Simulation summary

We ran PBE on O8TiV2W (C2/m, #12) and found that its energy of formation is -2.43 eV per atom.